| compound | case | functional | transition-state interatomic distance of the C–H bond made in the reaction [Å] | R(Ga-C) in the transition-state geometry, bond broken [Å] | R(N-H) in the transition-state geometry, bond broken [Å] | lower bound on the imaginary frequency of the transition state [cm^-1] |
|---|---|---|---|---|---|---|
| otherwise clean (10-10)-oriented GaN surface | reaction CH3* + H* → CH4(g) (recombinative desorption) at two top atoms that face each other across a trough (Ga-CH3 and N-H), lateral cell area of 1.32 nm² | r²SCAN+rVV10 | 1.35 | 2.22 | 1.41 | 1300 |